When tetragonal AlAu2Mg [P4/mmm, no. 123] is calculated with r2SCAN+SOC, the formation energy is -0.49 eV per atom.
When tetragonal GaHg2AgSe4 [I-42m, no. 121] is calculated with SevenNet-l3i5 (machine-learned potential), the formation energy is -0.34 eV per atom.
When monoclinic In4La4SeS [C2/m, no. 12] is calculated with r2SCAN, the formation energy is -1.31 eV per atom.
When Y2Cu2In [Immm] is calculated with optB86b-vdW (remark: doubtful: it includes the strain energy of another functional's geometry), the formation energy is -0.38 eV per atom.
When Ti2SiC MAX phase is calculated with RPA@r2SCAN, the formation energy is -0.80 eV per atom.
When trigonal In2CdNi9 [P-3m1, no. 164] is calculated with LDA (remark: doubtful: it includes the strain energy of another functional's geometry), the formation energy is 0.00 eV per atom.
When tetragonal Ca2Rb2AsSb [P4mm, no. 99] is calculated with PBEsol, the formation energy is -0.82 eV per atom.
We ran optB88-vdW on monoclinic PbSn3Ca2Te6 [C2, no. 5] (remark: doubtful: it includes the strain energy of another functional's geometry) and found that its formation energy is -0.80 eV per atom.
When hexagonal Mo2PtReS8 [P-6m2, no. 187] is calculated with rVV10, the formation energy is -0.52 eV per atom.
When ScGe2SbSe2S3 [Cm] is calculated with r2SCAN, the formation energy is -0.71 eV per atom.
When rhombohedral GeSi11C2 [R3m, no. 160] is calculated with PBEsol, the formation energy is 0.26 eV per atom.
We ran HSE06 on hexagonal PtSrP [P-6m2, no. 187] and found that its formation energy is -1.21 eV per atom.
We ran r2SCAN+D3(BJ)-ATM on orthorhombic PdRb2SSe [Imm2, no. 44] and found that its formation energy is -1.09 eV per atom.
We ran PBEsol on tetragonal AuCs3Cl2 [I4/mmm, no. 139] and found that its formation energy is -1.38 eV per atom.
When monoclinic scandium sesquioxide [C2/m, no. 12] is calculated with GAM, the formation energy is -3.04 eV per atom. As measured, Sc2O3 (Mn2O3 type, Ia-3) has a formation enthalpy of -1908.6 kJ/mol, or -3.9563 eV/atom (298 K).
We ran MACE-MPA-0 (machine-learned potential) on tetragonal Mn4Mo [I4/m, no. 87] and found that its formation energy is 0.06 eV per atom.
We ran LDA on monoclinic Ag2CuC3N3Se2S [Cm, no. 8] and found that its formation energy is 0.30 eV per atom.
We ran PBEsol on orthorhombic Ga2Hf [Cmcm, no. 63] and found that its formation energy is -0.42 eV per atom.
We ran PBEsol+D3(BJ) on trigonal Al3InN3Sb [P3m1, no. 156] (remark: doubtful: it includes the strain energy of another functional's geometry) and found that its formation energy is -0.51 eV per atom.
When tetragonal PbCdBe2Se4 [I-4, no. 82] is calculated with mBEEF, the formation energy is -0.62 eV per atom.
We ran PBEsol on HfPtNiZn [F-43m] and found that its formation energy is -0.65 eV per atom.
When Zn5S3SeTe [Imm2] is calculated with HSE06, the formation energy is -0.85 eV per atom.
When trigonal Au2Pt3 [P-3m1, no. 164] is calculated with mBEEF, the formation energy is 0.07 eV per atom.
When hexagonal Zr2CSb [P6_3/mmc, no. 194] is calculated with AM05, the formation energy is -0.88 eV per atom.